Calculated properties

rhombohedral InAsSnS (R3m, #160) | PET-OMat-S (machine-learned potential) | shear modulus (Hill average): 14.20 GPa | Young's modulus (Hill average): 36.63 GPa | elastic constant C11: 70.22 GPa | elastic constant C12: 46.81 GPa | elastic constant C13: 11.08 GPa | elastic constant C33: 28.69 GPa
rhombohedral MoCa3O6 (R-3, #148) | PBEsol | shear modulus (Hill average): 50.13 GPa | Young's modulus (Hill average): 131.4 GPa | elastic constant C11: 198.6 GPa | elastic constant C12: 73.34 GPa | elastic constant C13: 85.22 GPa
orthorhombic BiSnCdSb (I212121, #24) | r²SCAN | shear modulus (Hill average): 16.80 GPa | Young's modulus (Hill average): 44.11 GPa | Poisson's ratio (Hill average): 0.313 | longitudinal speed of sound in a polycrystal: 3.109 km/s | transverse speed of sound in a polycrystal: 1.622 km/s | elastic Debye temperature: 162.8 K
trigonal MoHfCN (P31m, #157) | PET-OMAD-S (machine-learned potential) | shear modulus (Hill average): 123.2 GPa | Young's modulus (Hill average): 319.5 GPa | elastic constant C11: 381.6 GPa | elastic constant C12: 222.2 GPa | elastic constant C13: 147.4 GPa | elastic constant C33: 571.5 GPa
Al7P3As2Sb2 (R3m) | PET-OMat-S (machine-learned potential) | shear modulus (Hill average): 36.02 GPa | Young's modulus (Hill average): 91.03 GPa | elastic constant C11: 114.9 GPa | elastic constant C12: 38.02 GPa | elastic constant C13: 34.64 GPa | elastic constant C33: 134.2 GPa
hexagonal Al2FeSi (P63/mmc, #194) | SevenNet-l3i5 (machine-learned potential) | shear modulus (Hill average): 52.64 GPa | Young's modulus (Hill average): 139.5 GPa | elastic constant C11: 246.5 GPa | elastic constant C12: 140.6 GPa | elastic constant C13: 81.23 GPa | elastic constant C33: 156.3 GPa
half-Heusler ZrNiGe (F-43m) | PET-OMat-S (machine-learned potential) | shear modulus (Hill average): 76.59 GPa | Young's modulus (Hill average): 194.2 GPa | elastic constant C11: 249.3 GPa | elastic constant C12: 84.03 GPa | elastic constant C44: 72.81 GPa | Poisson's ratio (Hill average): 0.267
rhombohedral HfHgCl6 (R-3, #148) | PET-OMat-S (machine-learned potential) | shear modulus (Hill average): 5.58 GPa | Young's modulus (Hill average): 14.95 GPa | elastic constant C11: 20.53 GPa | elastic constant C12: 9.44 GPa | elastic constant C13: 11.78 GPa | elastic constant C33: 40.30 GPa
orthorhombic MgHgBeTe3 (Imm2, #44) | MACE-MPA-0 (machine-learned potential) | shear modulus (Hill average): 16.31 GPa | Young's modulus (Hill average): 43.57 GPa | Poisson's ratio (Hill average): 0.336 | longitudinal speed of sound in a polycrystal: 3.465 km/s | transverse speed of sound in a polycrystal: 1.722 km/s | elastic Debye temperature: 183.1 K
rhombohedral InCa2NaBr6 (R3, #146) | MACE-MPA-0 (machine-learned potential) | shear modulus (Hill average): 7.71 GPa | Young's modulus (Hill average): 20.52 GPa | elastic constant C11: 31.27 GPa | elastic constant C12: 17.26 GPa | elastic constant C13: 15.57 GPa | elastic constant C33: 24.44 GPa
tetragonal ScFe2WN (P4/mmm, #123) | PET-OMat-S (machine-learned potential) | shear modulus (Hill average): 68.91 GPa | Young's modulus (Hill average): 173.7 GPa | highest zone-centre vibration of the computed cell: 727.8 cm⁻¹ | Poisson's ratio (Hill average): 0.260 | longitudinal speed of sound in a polycrystal: 4.804 km/s | transverse speed of sound in a polycrystal: 2.735 km/s
rhombohedral Ag4Ru (R-3m, #166) | MACE-MPA-0 (machine-learned potential) | shear modulus (Hill average): 36.53 GPa | Young's modulus (Hill average): 98.47 GPa | elastic constant C11: 188.9 GPa | elastic constant C12: 93.75 GPa | elastic constant C13: 60.67 GPa | elastic constant C33: 169.4 GPa
Zr6RhSn (Pm-3) | PET-OMat-S (machine-learned potential) | shear modulus (Hill average): 16.58 GPa | Young's modulus (Hill average): 47.25 GPa | elastic constant C11: 189.6 GPa | elastic constant C12: 62.07 GPa | elastic constant C44: 3.47 GPa | Poisson's ratio (Hill average): 0.425
rhombohedral CdPb4Se5 (R-3m, #166) | PET-OMAD-S (machine-learned potential) | shear modulus (Hill average): 19.67 GPa | Young's modulus (Hill average): 52.31 GPa | elastic constant C11: 72.97 GPa | elastic constant C12: 36.59 GPa | elastic constant C13: 42.94 GPa | elastic constant C33: 69.67 GPa
Sn2PbSi5 (P-42m) | SevenNet-0 (machine-learned potential) | shear modulus (Hill average): 16.85 GPa | Young's modulus (Hill average): 46.01 GPa | elastic constant C11: 79.31 GPa | elastic constant C12: 48.87 GPa | elastic constant C13: 47.26 GPa | elastic constant C33: 69.47 GPa
monoclinic PbCdC4N4S4 (C2, #5) | PBEsol | shear modulus (Hill average): 5.06 GPa | Young's modulus (Hill average): 13.21 GPa | Poisson's ratio (Hill average): 0.305 | longitudinal speed of sound in a polycrystal: 2.344 km/s | transverse speed of sound in a polycrystal: 1.240 km/s
defect chalcopyrite cadmium thiogallate | PET-OMAD-S (machine-learned potential) | shear modulus (Hill average): 22.51 GPa | Young's modulus (Hill average): 56.82 GPa | elastic constant C11: 59.41 GPa | elastic constant C12: 26.12 GPa | elastic constant C13: 32.74 GPa | elastic constant C33: 56.63 GPa
triclinic H2InBr5 (P1, #1) | PET-OMat-S+D3(BJ) (machine-learned potential) | shear modulus (Hill average): 4.39 GPa | Young's modulus (Hill average): 10.82 GPa | Poisson's ratio (Hill average): 0.232
monoclinic GaCrCu2O4 (C2/m, #12) | PBEsol | shear modulus (Hill average): 58.85 GPa | Young's modulus (Hill average): 158.2 GPa | largest spin moment on one atom: 2.444 μB | Poisson's ratio (Hill average): 0.344 | longitudinal speed of sound in a polycrystal: 6.393 km/s | transverse speed of sound in a polycrystal: 3.118 km/s
MgSc3Mn2 (P4/mmm) | PET-OMat-S (machine-learned potential) | shear modulus (Hill average): 26.29 GPa | Young's modulus (Hill average): 66.69 GPa | elastic constant C11: 79.62 GPa | elastic constant C12: 33.76 GPa | elastic constant C13: 40.21 GPa | elastic constant C33: 52.10 GPa
rhombohedral GaAuS2 (R-3m, #166) | MACE-MPA-0 (machine-learned potential) | shear modulus (Hill average): 24.82 GPa | Young's modulus (Hill average): 67.19 GPa | elastic constant C11: 94.07 GPa | elastic constant C12: 43.30 GPa | elastic constant C13: 52.69 GPa | elastic constant C33: 279.2 GPa
trigonal Al6P5Sb (P3m1, #156) | PBEsol | shear modulus (Hill average): 40.16 GPa | Young's modulus (Hill average): 103.0 GPa | elastic constant C11: 138.6 GPa | elastic constant C12: 54.60 GPa | elastic constant C13: 41.11 GPa | elastic constant C33: 160.3 GPa
trigonal Zn6S2SeTe3 (P3m1, #156) | PET-OMat-S (machine-learned potential) | shear modulus (Hill average): 23.66 GPa | Young's modulus (Hill average): 61.25 GPa | elastic constant C11: 85.98 GPa | elastic constant C12: 32.51 GPa | elastic constant C13: 28.19 GPa | elastic constant C33: 97.58 GPa
Pb2HgS3 (C2/m) | SevenNet-l3i5 (machine-learned potential) | shear modulus (Hill average): 12.43 GPa | Young's modulus (Hill average): 33.18 GPa | Poisson's ratio (Hill average): 0.335 | longitudinal speed of sound in a polycrystal: 2.587 km/s | transverse speed of sound in a polycrystal: 1.288 km/s | elastic Debye temperature: 144.7 K